DFT results

MS0 gives In$_5$GaP$_2$As$_4$ in #99 (4.5 GPa) a N(E) within ~0.4 eV of E$_F$ of 0.439 states/eV per atom.
PBEsol gives La$_3$Cu$_4$Al$_4$ in #217 (keeping the La$_3$Cu$_4$Sn$_4$ lattice) a reflectance R at λ = 589 nm of 63.75 %, a RI at 589 nm of 2.417, a k at 589 nm of 3.872, a RI at 193 nm of 0.830 and a k at 193 nm of 2.014.
r2SCAN+D3(BJ) predicts that AsSb3S3Te3 in Pm (remark: doubtful: the gap is so narrow that the bands may be inverted) has a harmonic average of the effective mass of holes over crystal directions of 0.189 m_e.
PET-OMat-S+D3(BJ) (machine-learned potential) predicts that Pb$_5$ZnSTe$_5$ in #156 has a ΔH$_f$ of -0.22 eV per atom.